At the GGA-PBEsol level, B4P3N in Cm shows a mean nearest-neighbour (NN) distance of nitrogen for a coordination number of 4 of 1.723 Å and a mean nearest-neighbour (NN) distance of phosphorus for a coordination number of 4 of 1.928 Å.